[DFT (PBE)] SiC [Cm], neutral C vacancy (next to 3 C), 30-atom cell, Si-rich: formation enthalpy = 1.35 eV
[DFT (LDA)] Mo4S3Se3Te2 [Pm], neutral Te vacancy (site 2 of 2), 24-atom cell, from the pure elements (remark: doubtful: it includes the strain energy of another functional's geometry): formation enthalpy = 1.77 eV
[DFT (PBE)] β-Zr₂N₂S, neutral N-on-S antisite defect (NS), pure-element reservoirs, 30-atom supercell (remark: doubtful: it includes the strain energy of another functional's geometry): formation enthalpy = 3.38 eV
[DFT (PBE)] LuCoMnSi2 [I-4m2], neutral Co vacancy, 25-atom cell, from the pure elements: formation enthalpy = 2.26 eV
[SevenNet-l3i5 (machine-learned potential)] ordered Ga₀.₆Al₀.₄As₀.₄Sb₀.₆ [Cm], neutral missing As atom (VAs), pure-element reservoirs, 30-atom supercell: formation enthalpy = 2.52 eV
[DFT (PBEsol)] Rh₃Al [P6₃/mmc], neutral missing Rh atom (VRh), Rh-rich limit, 24-atom supercell: formation enthalpy = 1.75 eV
[DFT (PBEsol)] ordered GeSb₂Se₁.₅Te₂.₅, neutral missing Sb atom (VSb) (site 2 of 4) in a sheet, pure-element reservoirs, 28-atom supercell: formation enthalpy = 0.97 eV
[AM05] Ga₂Al₄PAs₅ [Cm], neutral As-on-Al antisite defect (AsAl) (site 4 of 4), pure-element reservoirs, 36-atom supercell (remark: doubtful: it includes the strain energy of another functional's geometry): formation enthalpy = 2.14 eV
[PET-OMat-S (machine-learned potential)] ordered Sc₀.₅Ga₀.₁₂₅Al₀.₃₇₅N [Pm], neutral missing Al atom (VAl) (site 1 of 3), pure-element reservoirs, 32-atom supercell: formation enthalpy = 6.63 eV
[DFT (PBEsol)] TaRu₃ [Pm3̄m], neutral missing Ta atom (VTa), Ta-rich limit, 32-atom supercell: formation enthalpy = 4.79 eV
[DFT (PBE)] Ge₂Si₅ [Cm], neutral missing Ge atom (VGe) (site 3 of 4), Si-rich limit, 42-atom supercell (remark: doubtful: it includes the strain energy of another functional's geometry): formation enthalpy = 2.56 eV
[DFT (PBE)] KLaTi₂O₆ [Amm2], neutral missing O atom (VO) (site 3 of 3), pure-element reservoirs, 30-atom supercell: formation enthalpy = 4.52 eV
[DFT (PBE)] Ge₂Sb₂Te₅ [Cm], neutral missing Sb atom (VSb) (site 1 of 2), pure-element reservoirs, 36-atom supercell (remark: doubtful): formation enthalpy = 1.12 eV
[DFT (LDA)] ordered GaAs₀.₅Sb₀.₅ [P3m1], neutral native As interstitial (Asᵢ), pure-element reservoirs, 36-atom supercell (remark: doubtful: it includes the strain energy of another functional's geometry): formation enthalpy = 2.02 eV
[rev-vdW-DF2] ordered Sn₀.₅Ge₀.₅O [P4/nmm], neutral Sn-on-Ge antisite defect (SnGe), pure-element reservoirs, 32-atom supercell: formation enthalpy = -0.44 eV
[DFT (r2SCAN)] Pb4Ti2Sb2O13 [Imm2], neutral O vacancy (site 5 of 7), 42-atom cell, from the pure elements (remark: doubtful: it includes the strain energy of another functional's geometry): formation enthalpy = 3.42 eV
[DFT (PBE)] θ-Al₂Cu, neutral missing Cu atom (VCu), Al-rich limit, 24-atom supercell: formation enthalpy = 0.56 eV
[revPBE] Ti2CN [R-3m], neutral O interstitial, 28-atom cell, from the pure elements (remark: doubtful: it includes the strain energy of another functional's geometry): formation enthalpy = 1.97 eV
[PET-OMat-S (machine-learned potential)] C₅Si [P3m1], neutral missing C atom (VC) (site 1 of 5), biaxially strained by +0.75% in the (0001) plane ({111} in cubic notation), cell of 54 atoms, silicon-rich conditions: formation enthalpy = 0.26 eV
[PBE+D3] MgZn₅Se₃Te₃ [P3m1], neutral H interstitial (Hᵢ), pure-element reservoirs, 36-atom supercell (remark: doubtful: it includes the strain energy of another functional's geometry): formation enthalpy = 0.88 eV
[DFT (PBEsol)] ordered Ta₀.₂₅Nb₀.₇₅N [P6̄m2], neutral Ta-on-Nb antisite defect (TaNb) (site 2 of 2), pure-element reservoirs, 32-atom supercell: formation enthalpy = 0.17 eV
[DFT (PBE)] W3MoGeSi7 [Amm2], neutral Si vacancy (next to 1 Mo, 5 Si and 4 W), 24-atom cell, from the pure elements: formation enthalpy = 2.68 eV
[DFT (LDA)] TaSiAs [P4/nmm], neutral O interstitial (Oᵢ), pure-element reservoirs, 24-atom supercell (remark: doubtful: it includes the strain energy of another functional's geometry): formation enthalpy = -0.87 eV
[rev-vdW-DF2] ordered WS₀.₅Se₀.₅Te [P3m1], neutral missing Te atom (VTe) (site 2 of 2), pure-element reservoirs, 24-atom supercell: formation enthalpy = 1.88 eV
[DFT (PBE)] ZrOs2 [P63/mmc], neutral Zr vacancy, 36-atom cell, Os-rich: formation enthalpy = 2.80 eV
[MACE-MPA-0+D3(BJ) (machine-learned potential)] Mo2SSe3 [P3m1], neutral S vacancy, 24-atom cell, from the pure elements: formation enthalpy = 3.33 eV
[MACE-MPA-0 (machine-learned potential)] ZrTiN2 [C2/m], neutral Ti vacancy (site 1 of 2), 24-atom cell, from the pure elements: formation enthalpy = 2.54 eV
[DFT (LDA)] CoNi3Si8 [P4/mmm], neutral Co vacancy, 48-atom cell, from the pure elements: formation enthalpy = 3.63 eV
[DFT (LDA)] Hf₅CN₄ [I4/m], neutral missing N atom (VN), pure-element reservoirs, 30-atom supercell (remark: doubtful: it includes the strain energy of another functional's geometry): formation enthalpy = 4.63 eV
[LAK] Al4AsSb3 [I-42m], neutral Sb-on-As antisite, 32-atom cell, from the pure elements (remark: doubtful: it includes the strain energy of another functional's geometry): formation enthalpy = 0.86 eV
[PBE+D3] ordered Ge₁.₅Si₁.₅N₄ [C2], neutral missing Ge atom (VGe) (site 2 of 2), pure-element reservoirs, 28-atom supercell (remark: doubtful: it includes the strain energy of another functional's geometry): formation enthalpy = 7.38 eV
[DFT (r2SCAN)] Pb₃Si₂C [I4̄m2], neutral Pb-on-Si antisite defect (PbSi), pure-element reservoirs, 30-atom supercell: formation enthalpy = 0.21 eV